Calculated properties

Pd replacing Al in 2H-aluminum nitride was studied in DD-RSH-CAM (remark: less sure for a partly filled d or f shell), where its (2+/+) CTL above the VBM equals 0.54 eV, its (2+/+) CTL below the CBM equals 5.86 eV, its (+/0) CTL above the VBM equals 1.46 eV, its (+/0) CTL below the CBM equals 4.94 eV, its (0/−) CTL above the VBM equals 2.97 eV and its (0/−) CTL below the CBM equals 3.43 eV.

Within optB88-vdW//r2SCAN+rVV10, WCl5 adsorbed on a full inhibitor layer of acetylacetone (enol) (bound by Hacac + NH2* → C5H7O2* + NH3; 3.4 per nm²) on amorphous Si3N4 with 4.3 NH2 and 4.3 NH per nm² (1.16 nm² cell) (remark: not checked against measurements; one patch of a glass that a learned potential made; the slab has a lower form) is found to have a molecular adsorption energy (negative if bound) of -1.75 eV.